| Formula | Space group | Method | Result | experiment |
|---|---|---|---|---|
| LiPbCl<sub>3</sub> | #63 | GGA-PBEsol | mass per unit volume 4.88 g/cm³ | - |
| FeNiP4 | P21 | r²SCAN | mass per unit volume 5.00 g/cm³; E<sub>coh</sub> 4.22 eV per atom | - |
| KIrSnH<sub>6</sub> | #160 | r²SCAN | mass per unit volume 4.88 g/cm³; E<sub>coh</sub> 2.98 eV per atom | - |
| Sc(IO3)(SeO3) | P3 | r²SCAN | mass per unit volume 4.12 g/cm³; energy relative to competing phases 50 meV per atom; E<sub>coh</sub> 4.20 eV per atom | - |
| antimony telluride iodide | #12 | r²SCAN+rVV10 | mass per unit volume 5.84 g/cm³; energy relative to competing phases -27 meV per atom; E<sub>coh</sub> 2.51 eV per atom | SbTeI (orthorhombic): density 5.96 g/cm³ (X-ray density) |
| TbNi2CuSi6 | Cmcm | r²SCAN | mass per unit volume 5.83 g/cm³; density of states at the Fermi level 0.195 per eV per atom | - |
| strontium carbonate | #160 | r²SCAN | mass per unit volume 3.83 g/cm³; energy relative to competing phases 36 meV per atom; E<sub>coh</sub> 6.01 eV per atom | SrCO3 (Pnma): density 3.7 g/cm³ (288 to 298 K) |
| Sb2O2ICl | Cm | r²SCAN+rVV10 | mass per unit volume 5.31 g/cm³; E<sub>coh</sub> 3.47 eV per atom | - |
| LiVP | #129 | GGA-PBEsol | mass per unit volume 3.50 g/cm³; density of states at the Fermi level 0.51 per eV per atom | - |
| CuTl<sub>2</sub>AlP<sub>2</sub> | #72 | r²SCAN+rVV10 | mass per unit volume 7.23 g/cm³; E<sub>coh</sub> 3.47 eV per atom; density of states at the Fermi level 0.107 per eV per atom | - |
| YReB<sub>2</sub> | #62 | r²SCAN | mass per unit volume 9.75 g/cm³; energy relative to competing phases -10 meV per atom; E<sub>coh</sub> 6.59 eV per atom; density of states at the Fermi level 0.12 per eV per atom | - |
| CsPbF3 | Pna21 | r²SCAN | mass per unit volume 5.95 g/cm³; E<sub>coh</sub> 3.93 eV per atom | CsPbF3 (Pm-3m): density 6 g/cm³ |